{"compound": "TbBiV₂W₂O₁₂", "space_group": "P2₁", "method": "r2SCAN+U", "density [g/cm^3]": 7.87, "E_hull (compound itself excluded from the hull) [meV per atom]": 39}
{"compound": "MgV₂S₄", "space_group": "Pnnm", "method": "r2SCAN+rVV10", "density [g/cm^3]": 3.59, "E_hull (compound itself excluded from the hull) [meV per atom]": 101, "E_coh per atom [eV per atom]": 4.71}
{"compound": "RhGa3", "space_group": "Cmcm", "method": "r²SCAN", "density [g/cm^3]": 8.33, "E_hull (compound itself excluded from the hull) [meV per atom]": -1, "E_coh per atom [eV per atom]": 3.94, "density of states at the Fermi level [per eV per atom]": 0.30}
{"compound": "LiNb8O10", "space_group": "I41/amd", "method": "r²SCAN", "density [g/cm^3]": 6.43, "E_hull (compound itself excluded from the hull) [meV per atom]": 99, "E_coh per atom [eV per atom]": 6.58, "density of states at the Fermi level [per eV per atom]": 0.40}